Computed values

Formula; Space group; Case; Method; Remark; net magnetic moment μ [μB per atom]
Sc2ZrCo3; P4/mmm; -; r²SCAN; doubtful; 0.2
Mn2Fe4PtNi5; Pmm2, orthorhombic; -; r²SCAN; doubtful: it relaxed to a cell whose proportions differ from the given one's by over 8%; 2.0
UCoAl; P-62m; -; GGA-PBEsol; -; 0.3
trirutile Ta2VO6; -; +2% equibiaxial strain in (001); EV93; not the ground state; 0.3
Fe2Rh8Zn2SnPb3; I4/mmm, tetragonal; -; r²SCAN; -; 0.5
Mn5Fe; Cmmm, orthorhombic; -; AM05; -; 3.4
Hf3MoSe6; R-3, rhombohedral; -; r²SCAN; -; 0.2
CrCo8; I4/mmm; +2.4% uniaxial strain along [100], other dimensions held; GGA-PBEsol; doubtful; 1.0
TiFeN; P4/nmm, tetragonal; UUDD spin arrangement; rVV10; -; 0.0
FeCo2Ni; I-4m2, tetragonal; -; GGA-PBEsol; -; 1.6
NbMo2Se4Te2; P-6m2, hexagonal; +1.6% strain along the [11-20] axis, no transverse cell relaxation; rev-vdW-DF2; -; 0.0
MnNiSn4; P4/mmm, tetragonal; -; r2SCAN+SOC; not the ground state; 0.6
Mo4CoRh; F-43m, cubic; -; HSE; -; 0.3
NpSb; Fm-3m; -; PBEsol+SOC; -; 1.7
FeIrNi6; P4/mmm; -; GGA-PBEsol; -; 0.9
MnIn2; P4/mmm, tetragonal; -; SCAN; -; 1.1